Simulation summary

| Crystal | Case | Theory | Remark | Gallium-69 contact hyperfine constant [MHz] | Dipolar hyperfine coupling T(⁶⁹Ga) (A∥ = A_iso + 2T) [MHz] |
|---|---|---|---|---|---|
| GaN | Fe_Ga-Ca_Ga, charge +1, spin 5/2, about Cs symmetry, nucleus: Ga with 4 N at 1.91 to 1.96 Å, 3.23 Å from the atom with the most spin, mean of 2 alike | r2SCAN on HSE06 geometries | the ground state is unsure; the isotropic part lacks core polarization; in a test radical the isotropic part was over 25% off the all-electron value | 13.0 | 1.96 |